Calculated properties

| Crystal | Space group | Case | Theory | Remark | Electron band mass [m0] |
|---|---|---|---|---|---|
| hexagonal LaSeH | P-6m2 | - | DFT (PBEsol) | - | 0.32 |
| CaTiGe2O7 | C2 | - | DFT (PBEsol) | - | 2.36 |
| hexagonal CsZnP | P-6m2 | -1.6% axial strain in the [1-100] direction | DFT (PBEsol) | doubtful | 0.19 |
| C10H6Cl2N2S2 | P-1 | at 2 GPa | DFT-LDA | - | 0.85 |
| CH8N4O4S | P-1 | at 1.5 GPa | rVV10 | doubtful | 5.00 |
| monoclinic SbAs5S3Se6 | Cm | uniaxially strained by +3% along [100], zero transverse strain | rev-vdW-DF2 | doubtful: the gap is so narrow that the bands may be inverted | 0.13 |
| rhombohedral HgPtF6 | R-3 | - | AM05 | - | 2.02 |
| monoclinic C4H10Cl2N10Zn | C2/c | pressurized to 4 GPa | r2SCAN meta-GGA | doubtful | 8.51 |
| ilmenite-type calcium metastannate | - | -4.5% (0001) biaxial strain, out-of-plane dimension fixed | GLLB-SC | - | 0.47 |
| orthorhombic Cd4MgHgBe2Te8 | Imm2 | strained +2.4% in shear between [001] and [010] | HSE06 hybrid DFT | - | 0.13 |
| triclinic C5H5NO3 | P-1 | - | HSE06+D3(BJ) | doubtful | 2.88 |
| orthorhombic ScAl4N5 | Immm | -3.6% isotropic strain within the (001) plane | r2SCAN meta-GGA | - | 0.49 |